Calculated properties

When a Ga atom (bonded to 4 O; 2.65 Å from the defect) at an O vacancy (charge 0; the missing O was bonded to 1 In, 1 Ga and 2 Zn; nearest metals In at 1.7 Å, Zn at 1.9 Å, Zn at 2.1 Å, Ga at 2.6 Å and In at 3.3 Å) in amorphous InGaZnO₄ (a-InGaZnO₄) is calculated with r2SCAN meta-GGA (remark: such values missed their lab check; a learned potential made the glass; the sign means little, as η is near 1), the ⁷¹Ga C_Q is 22.6 MHz and the quadrupole asymmetry parameter η is 0.97.